DFT results

When ZnNi(CN)4(111) [P42/mcm] (top layer a half layer of Ni, then ZnCN) is calculated with DFT (r2SCAN), the position of filled surface states above the valence band edge is 2.03 eV, the unoccupied surface-state position below the conduction band edge is 1.24 eV and the azimuthally averaged tensile surface stress is -0.3 N/m.
We ran DFT (r2SCAN) on Nd4PdO7(114) [P-1] (top layer O, then Nd4PdO5) (remark: 4f levels left out) and found that its position of filled surface states above the valence band edge is 0.46 eV, its unoccupied surface-state position below the conduction band edge is 0.17 eV and its azimuthally averaged tensile surface stress is 1.3 N/m.
When AlVO4(001) [C2/m] (top layer 2 O, then Al) is calculated with DFT (r2SCAN), the position of filled surface states above the valence band edge is 0.16 eV and the azimuthally averaged tensile surface stress is 4.3 N/m.
We ran DFT (r2SCAN) on Mg4ZnO5(101) [C2/m] (top layer Mg4ZnO5, then Mg4ZnO5) and found that its position of filled surface states above the valence band edge is 0.13 eV, its unoccupied surface-state position below the conduction band edge is 0.69 eV and its azimuthally averaged tensile surface stress is 3.7 N/m.
We ran DFT (r2SCAN) on MgGa2SiN4(102) [I-42m] (top layer MgGa2SiN4, then MgGa2SiN4) and found that its position of filled surface states above the valence band edge is 0.70 eV, its unoccupied surface-state position below the conduction band edge is 0.44 eV and its azimuthally averaged tensile surface stress is -0.7 N/m.
When 2H-AgInO2(10-10) (top layer AgO2, then 2 In) is calculated with DFT (r2SCAN), the position of filled surface states above the valence band edge is 0.22 eV and the azimuthally averaged tensile surface stress is 1.1 N/m.
When Rb2S5(011) [P212121] (top layer Rb (out of Rb2S2), then a half layer of S, RbS2 (out of Rb2S2) and S) is calculated with r2SCAN+rVV10, the position of filled surface states above the valence band edge is 0.46 eV, the unoccupied surface-state position below the conduction band edge is 0.34 eV and the azimuthally averaged tensile surface stress is 0.0 N/m.
When Y2MgHfO6(010) [P21/c] (top layer a half layer of O, then a half layer of O and YO) is calculated with DFT (r2SCAN), the position of filled surface states above the valence band edge is 0.82 eV, the unoccupied surface-state position below the conduction band edge is 0.99 eV and the azimuthally averaged tensile surface stress is 0.1 N/m.